First-principles data

rhombohedral MgZn2WO6 in R3 by r2SCAN meta-GGA -> shear modulus μ 77.2 GPa, modulus of elasticity 199 GPa, Poisson's ratio 0.29, crystallographic density Dx 6.78 g cm⁻³, bulk modulus 156 GPa, universal anisotropic index 0.10
triclinic KCdGeP2 in P-1 by r2SCAN + SOC -> valence-band spin splitting Δv 0.00 meV, k-linear spin-splitting coefficient of the valence band 0.00 eV Å, conduction-electron spin splitting 0.00 meV, conduction-band spin-splitting coefficient α 0.00 eV Å
orthorhombic Zr3AlB4 in Pmmm by r2SCAN meta-GGA -> average interband ε₂ between 800 and 2500 nm 30
La2Co2Cl in P-6m2 by r2SCAN meta-GGA -> Cl quadrupolar coupling constant CQ (absolute value) 1.87 MHz, frequency of the uppermost Cl NQR line 0.933 MHz
tetragonal LuNiOsSi2 in I-4m2 by r2SCAN meta-GGA -> intraband plasma frequency 4.36 eV, Fermi-surface rms average of vF 5.51 ×10⁵ m/s, resistivity–mean free path product (ρλ) 15.6 ×10⁻¹⁶ Ω m², smallest principal plasma frequency 3.89 eV, largest principal plasma frequency 5.18 eV, ρ × λ (best axis) 12.1 ×10⁻¹⁶ Ω m²
monoclinic C9H12N2O4 in P2_1 by r2SCAN+rVV10 -> number of electrons in occupied 2p states per N atom 2.8, nitrogen 2p band centre (filled states only, valence band top at zero) -4.94 eV
tetragonal MgFeIr4Ga2 in P4/mmm by r2SCAN meta-GGA -> shortest Fe–Ir bond length 2.59 Å, shortest Ir–Ga bond length 2.59 Å, shortest Mg–Ir bond length 2.64 Å
CsReH2Cl8 in P-1 by r2SCAN+rVV10 -> density of states effective mass for electrons 8.1 mₑ, effective conduction band density of states (300 K) 5.8e+20 cm⁻³, energy separation to the next conduction band of the same spin 0.69 eV, mh* 8.1 mₑ, hole DOS mass mdh 10 mₑ, valence-band effective DOS at 300 K 8.1e+20 cm⁻³